| crystal | symmetry | system | functional | nearest-neighbor distance of F at the dislocation core, charge state 0 [Å] | net atomic charge of F at the dislocation core from Löwdin population analysis, charge state 0 [e] | separation between the most favourable binding site and the centre of the dislocation core in charge state 0 [Å] | excess Voronoi volume of its most stable site in the clean dislocation core, for charge state 0 [%] |
|---|---|---|---|---|---|---|---|
| GaN | P6_3mc, hexagonal | fluorine on the nitrogen sublattice at a threading edge dislocation with b = 1/3⟨11-20⟩, Burgers vector 1/3⟨11-20⟩, line along [0001], glide plane (1-100), core structure: 5/7 ring, one defect per 10.4 Å of line | r2SCAN | 1.93 | -0.39 | 1.4 | -3.5 |